Calculations on Cd2Ti3O8 (C2/m) with r2SCAN yield a hole effective mass along a* of 1.7 m0, a b-axis hole mass mh,b of 1.8 m0 and a m*h,∥c of 3.0 m0.
With r2SCAN, we obtain for Ba2As6O11 (P1) a single-crystal elastic constant C24 of -5.7 GPa, a single-crystal elastic constant C25 of -5.6 GPa, a single-crystal elastic constant C26 of 11.2 GPa, a single-crystal elastic constant C34 of -1.7 GPa, a single-crystal elastic constant C35 of -2.9 GPa and a single-crystal elastic constant C36 of 5.3 GPa.